HISS run on Ag2Zn8Ga (C2/m), (001) surface, 6.3 Å film finished: calculated energy gap = 0.00 eV
PBEsol run on TiMnRh₂ (P4/mmm, #123) finished: volume = 14.0 Å³ per atom
PBEsol run on ordered GaTe₀.₂₅Se₀.₂₅S₀.₅, Br incorporated on the Se sublattice in a sheet, 1 out of 4 (remark: doubtful) finished: work function = 3.70 eV
rMS-RPBEl run on Mg2Rh, (110) film, about 11 Å thick finished: average DOS within approximately ±0.2 eV of the Fermi level = 0.448 states/eV per atom